formula	symmetry	system	theory	computed bandgap energy [eV]
trigonal In₃BN₃Sb	P3m1, trigonal	-	HSEsol	0.0
orthorhombic ZrTa₂Ti₃Sn₃	Amm2, orthorhombic	-	DFT-HSE06	0.0
monoclinic C₃H₉ClSi	P2₁/m, monoclinic	-	DD-RSH-CAM	9.8
tetragonal Hf₃Ga₂	P4/mbm, tetragonal	under biaxial strain of +3% in the (001) plane	HISS	0.0
BaCaTi2O6	Pmm2	-	evGW@r2SCAN	5.0
rhombohedral TaV₃O₈	R3̄, rhombohedral	-	DFT-HSE06	0.0
Mg2HfZrN4	P2/m	-	HISS+SOC	2.6
tetragonal PtZn₈	I4/mmm, tetragonal	-	DFT-HSE06	0.0